[PBEsol] B2 MgTl (Pm-3m): average DOS within approximately ±0.4 eV of the Fermi level = 0.387 states/eV per atom
[PBE] Ag1 Ga1 S2 (I-42d), keeping the AgGaSe2 lattice: m_e* = 0.10 m0